## La1 Mg2 (P6_3/mmc, no. 194)
LDA results
DOS near E_F (about ±0.2 eV): 0.964 states/eV per atom

## D022 NbAl3, +1.5% shear strain between [110] and [001]
r²SCAN results
DOS near E_F (about ±0.2 eV): 0.114 states/eV per atom
strain-induced change in total energy: 1.280 meV atom⁻¹
shearing stress: 1.737 GPa